First-principles data

According to DFT-HSE06, H_{i} in 4H-silicon carbide (μ_tot(q = +1) = 0 μB, μ_tot(q = 0) = 1 μB) (remark: one charge is never the lowest (negative U)) has a charge-state transition level (+/0) referenced to the VBM of 2.34 eV and a charge-state transition level (+/0) under the CBM of 0.80 eV. According to G0W0 from r2SCAN + r2SCAN relaxation energies, As_{i} in alpha-silicon nitride (remark: a lower state may be missing; the host's gap may be too narrow; not converged with the cell's size; not checked against measurements) has a charge-state transition level (2+/+) referenced to the VBM of 2.29 eV, a charge-state transition level (+/0) referenced to the VBM of 3.06 eV, a charge-state transition level (0/-) referenced to the VBM of 3.79 eV, a charge-state transition level (-/2-) referenced to the VBM of 5.37 eV and a charge-state transition level (2-/3-) referenced to the VBM of 5.55 eV. According to DFT-r2SCAN, Fe_{Si} in diamond cubic silicon [Fd-3m, #227] (μ_tot(q = +1) = 3 μB, μ_tot(q = 0) = 4 μB) (remark: the spin is unsure; this method missed its lab check) has a charge-state transition level (+/0) referenced to the VBM of 0.06 eV and a charge-state transition level (+/0) under the CBM of 0.71 eV. Measurements on Si (Fd-3m) find a defect level above the valence band of 0.39 eV (for Fe, donor) and a defect level below the conduction band of 0.7 eV (for Fe, donor). According to DFT-HSE06, Al_{Hf} in monoclinic hafnium oxide (μ_tot(q = +1) = 2 μB, μ_tot(q = 0) = 1 μB) (remark: the same atoms are lower as another defect; the host itself traps this carrier about as well) has a charge-state transition level (+/0) referenced to the VBM of 0.50 eV and a charge-state transition level (+/0) under the CBM of 5.22 eV. According to DFT-HSE06, interstitial C inside the layer in free-standing monolayer 2H-MoS2 (remark: the same atoms are lower as another defect; a charge is only barely stable; such values missed their lab check) has a charge-state transition level (2+/+) referenced to the VBM of 0.33 eV, a charge-state transition level (2+/+) under the CBM of 1.89 eV, a (+2/+1) transition level referenced to vacuum of -6.05 eV, a charge-state transition level (+/0) referenced to the VBM of 0.36 eV, a charge-state transition level (+/0) under the CBM of 1.86 eV and a (+1/0) transition level referenced to vacuum of -6.02 eV. According to DFT-HSE06, O interstitial in amorphous InGaZnO4 (at a site where it rests at charge 0 as a peroxide ion, with O bonded to Ga at 1.94 Å, Ga at 2.32 Å, and O bonded to Ga at 1.89 Å, Zn at 2.27 Å, Zn at 2.36 Å) (remark: a learned potential made the glass; not checked against measurements, and a related check on crystals missed; one site in one model) has a charge-state transition level (0/2-) referenced to the VBM of 1.46 eV.